{"formula": "gaseous Ga(NEt2)", "case": "name: (diethylamido)gallium", "xc": "binary-encounter-Bethe (BEB) theory on Hartree-Fock orbitals with an ωB97M-V threshold", "remark": "this method missed its lab check", "maximum total EI cross section [Å²]": 16.5}
{"formula": "gaseous TiCl4(py)", "case": "name: tetrachloro(pyridine)titanium", "xc": "binary-encounter-Bethe (BEB) theory on Hartree-Fock orbitals with an ωB97M-V threshold", "remark": "not checked against measurements", "maximum total EI cross section [Å²]": 26.1, "electron energy at the peak of the ionisation cross section [eV]": 76}
{"formula": "gaseous Ga(hfac)", "case": "name: (hexafluoroacetylacetonato)gallium", "xc": "binary-encounter-Bethe (BEB) theory on Hartree-Fock orbitals with an ωB97M-V threshold", "remark": "this method missed its lab check", "maximum total EI cross section [Å²]": 17.5}
{"formula": "gaseous TeCl(NCO)", "case": "name: chloro(isocyanato)tellurium", "xc": "binary-encounter-Bethe (BEB) theory on Hartree-Fock orbitals with an ωB97M-V threshold", "remark": "this method missed its lab check", "maximum total EI cross section [Å²]": 11.3}